First-principles data

DFT-r2SCAN gives Si impurity in cubic ZrN (Fm-3m) (rich limits from the elemental reference phases or the onset of spontaneous vacancy formation, neglecting secondary compound phases) (remark: not checked against measurements; this route is in doubt) an equilibrium activation energy of diffusion as an interstitial, from its most stable site (Zr-rich) of 7.78 eV and an equilibrium activation energy of diffusion as an interstitial, from its most stable site (N-rich) of 7.52 eV.
RPBE on r²SCAN geometries predicts that Au impurity in hexagonal Ti5Si3 (P63/mcm) (rich limits from the elemental reference phases or the onset of spontaneous vacancy formation, neglecting secondary compound phases) (remark: not checked against measurements) has an equilibrium activation energy of diffusion as an interstitial, from its most stable site (Ti-rich) of 2.24 eV and an equilibrium activation energy of diffusion as an interstitial, from its most stable site (Si-rich) of 1.72 eV.
DFT-r2SCAN predicts that dissolved Ag in Ta2C (P-3m1) (rich limits set by the pure elements or spontaneous vacancies, ignoring other compounds) (remark: not checked against measurements; a lower, disordered structure isn't counted; this route is in doubt) has an equilibrium activation energy of diffusion as an interstitial, from its most stable site (Ta-rich) of 7.18 eV and an equilibrium activation energy of diffusion as an interstitial, from its most stable site (C-rich) of 8.28 eV.
PBEsol on r²SCAN geometries gives Si impurity in hexagonal WC (P-6m2) (rich limits from the elemental reference phases or the onset of spontaneous vacancy formation, neglecting secondary compound phases) (remark: not checked against measurements) an equilibrium activation energy of diffusion as an interstitial, from its most stable site (W-rich) of 5.01 eV and an equilibrium activation energy of diffusion as an interstitial, from its most stable site (C-rich) of 4.51 eV.
DFT-r2SCAN gives Ni impurity in cubic HfN (Fm-3m) (rich limits from the elemental reference phases or the onset of spontaneous vacancy formation, neglecting secondary compound phases) (remark: not checked against measurements) an equilibrium activation energy of diffusion as an interstitial, from its most stable site (Hf-rich) of 5.49 eV and an equilibrium activation energy of diffusion as an interstitial, from its most stable site (N-rich) of 5.43 eV.
PBEsol on r²SCAN geometries gives Fe impurity in orthorhombic TiSi2 (Fddd) (rich limits from the elemental reference phases or the onset of spontaneous vacancy formation, neglecting secondary compound phases) (remark: not checked against measurements) an equilibrium activation energy of diffusion as an interstitial, from its most stable site (Ti-rich) of 2.19 eV and an equilibrium activation energy of diffusion as an interstitial, from its most stable site (Si-rich) of 3.54 eV.